Calculated properties

DD-r2SCAN run on 4H-SiC in P63mc, vacancy of C, on the quasi-cubic site of C, net spin 1 μB at charge +1 and 0 μB at charge 0, in a metastable form at charge 0 finished: donor level (0/+1) above E_v = 1.99 eV, donor level (0/+1) below E_c = 1.51 eV
HSE06 hybrid DFT run on monoclinic hafnium oxide, silver substitutional on hafnium, overall spin moment 1 μB when the defect charge is -2, 0 μB when it is -3 finished: triple acceptor level (−3/−2) above E_v = 2.98 eV, triple acceptor level (−3/−2) below E_c = 2.74 eV
r2SCAN with HSE06 band edges run on beta-Si3N4 in P63/m, Au on Si's site (remark: spin-orbit coupling matters here, and is left out; less sure for a partly filled d or f shell; the host's gap may be too narrow) finished: donor level (0/+1) above E_v = 0.71 eV, donor level (0/+1) below E_c = 5.06 eV, acceptor level (−1/0) above E_v = 1.55 eV, acceptor level (−1/0) below E_c = 4.21 eV, double acceptor level (−2/−1) above E_v = 2.60 eV, double acceptor level (−2/−1) below E_c = 3.16 eV
r2SCAN+rVV10 + SOC run on SH substituting for Se in freestanding monolayer 2H-WSe2 (remark: such values missed their lab check) finished: donor level (0/+1) above E_v = 0.82 eV, donor level (0/+1) below E_c = 0.60 eV, absolute (+1/0) transition level (vacuum level = 0) = -4.27 eV, acceptor level (−1/0) above E_v = 1.68 eV, acceptor level (−1/0) below E_c = -0.27 eV, absolute (0/-1) transition level (vacuum level = 0) = -3.41 eV